Calculated properties

r2SCAN+D4 with independent particles and HSE06's gap, where absorption reaches 1 per μm gives orthorhombic silicon diarsenide (Pbam) (remark: by direct transitions alone, 0.31 eV above the indirect gap) an optical absorption edge taken at α = 1 μm⁻¹ of 1.86 eV.
r2SCAN with independent particles and HSE06's gap, where absorption reaches 1 per μm predicts that monoclinic strontium pyroborate (P2_1/c) (gap: HSE06, wavelength: 589, thickness: 500) (remark: 0.72 eV above the gap) has an optical absorption edge taken at α = 1 μm⁻¹ of 6.82 eV.
r2SCAN+U with independent particles and r2SCAN+U's gap, where absorption reaches 1 per μm gives tetragonal gadolinium vanadate (I4_1/amd) an optical absorption edge taken at α = 1 μm⁻¹ of 3.67 eV.
an independent-particle absorption spectrum (r2SCAN, shifted to HSE06's gap) gives orthorhombic Sr2La2O5 (Cmcm) (remark: by direct transitions alone, 0.40 eV above the indirect gap) an optical absorption edge taken at α = 1 μm⁻¹ of 4.88 eV.
r2SCAN with independent particles and HSE06's gap, where absorption reaches 1 per μm predicts that rhombohedral SbSiTe3 (R-3) (remark: by direct transitions alone, 0.34 eV above the indirect gap) has an optical absorption edge taken at α = 1 μm⁻¹ of 1.48 eV.
r2SCAN with independent particles and HSE06's gap, where absorption reaches 1 per μm gives monoclinic mercurous tungstate (C2/c) (remark: by direct transitions alone, 0.16 eV above the indirect gap) an optical absorption edge taken at α = 1 μm⁻¹ of 3.14 eV.
r2SCAN+U with independent particles and HSE06's gap, where absorption reaches 1 per μm gives monoclinic Sr2V3O9 (Cc) (gap: HSE06, wavelength: 270, thickness: 500) (remark: 0.92 eV above the gap) an optical absorption edge taken at α = 1 μm⁻¹ of 4.03 eV.
r2SCAN with independent particles and HSE06's gap, where absorption reaches 1 per μm predicts that monoclinic KYGeS4 (P2_1) (remark: by direct transitions alone, 0.17 eV above the indirect gap) has an optical absorption edge taken at α = 1 μm⁻¹ of 3.68 eV.
r2SCAN+D4 with independent particles and HSE06's gap, where absorption reaches 1 per μm predicts that CdAs2 (I4122) (remark: by direct transitions alone, 0.78 eV above the indirect gap) has an optical absorption edge taken at α = 1 μm⁻¹ of 1.71 eV.
r2SCAN with independent particles and HSE06's gap, where absorption reaches 1 per μm predicts that orthorhombic PaTaO5 (Pbcm) (remark: 0.45 eV above the gap) has an optical absorption edge taken at α = 1 μm⁻¹ of 4.61 eV.
r2SCAN+rVV10 with independent particles and HSE06's gap, where absorption reaches 1 per μm gives CuSbS3 (R-3) (remark: by direct transitions alone, 0.12 eV above the indirect gap) an optical absorption edge taken at α = 1 μm⁻¹ of 0.99 eV.
r2SCAN with independent particles and HSE06's gap, where absorption reaches 1 per μm predicts that monoclinic gallia has an optical absorption edge taken at α = 1 μm⁻¹ of 4.26 eV.
r2SCAN with independent particles and HSE06's gap, where absorption reaches 1 per μm predicts that cubic spinel zinc indate (gap: HSE06, wavelength: 532, thickness: 500) (remark: 0.47 eV above the gap) has an optical absorption edge taken at α = 1 μm⁻¹ of 3.42 eV.
r2SCAN with independent particles and HSE06's gap, where absorption reaches 1 per μm gives orthorhombic zinc germanium nitride (Pna2_1) an optical absorption edge taken at α = 1 μm⁻¹ of 3.34 eV.
r2SCAN with independent particles and r2SCANh's gap, where absorption reaches 1 per μm predicts that cubic Na3LaO3 (Pm-3m) (gap: own, wavelength: 589, thickness: 500) has an optical absorption edge taken at α = 1 μm⁻¹ of 2.24 eV.
r2SCAN+rVV10 with independent particles and HSE06's gap, where absorption reaches 1 per μm gives beta-silver metavanadate (Cm) (remark: by direct transitions alone, 0.16 eV above the indirect gap) an optical absorption edge taken at α = 1 μm⁻¹ of 2.90 eV.
r2SCAN+rVV10 with independent particles and G0W0's gap, where absorption reaches 1 per μm gives Ag2BeSiS4 (I-4) (gap: G0W0, wavelength: 248, thickness: 500) (remark: by direct transitions alone, 0.31 eV above the indirect gap) an optical absorption edge taken at α = 1 μm⁻¹ of 3.92 eV.
r2SCAN+rVV10 with independent particles and HSE06's gap, where absorption reaches 1 per μm predicts that α-tin(II) selenide (gap: HSE06, wavelength: 589, thickness: 500) (remark: by direct transitions alone, 0.36 eV above the indirect gap) has an optical absorption edge taken at α = 1 μm⁻¹ of 1.40 eV.
r2SCAN with independent particles and HSE06's gap, where absorption reaches 1 per μm gives monoclinic Ag2HgSiSeS3 (Cm) (gap: HSE06, wavelength: 589, thickness: 500) (remark: by direct transitions alone, 0.26 eV above the indirect gap) an optical absorption edge taken at α = 1 μm⁻¹ of 1.63 eV.
r2SCAN with independent particles and HSE06's gap, where absorption reaches 1 per μm gives chalcopyrite copper aluminum sulfide an optical absorption edge taken at α = 1 μm⁻¹ of 3.33 eV.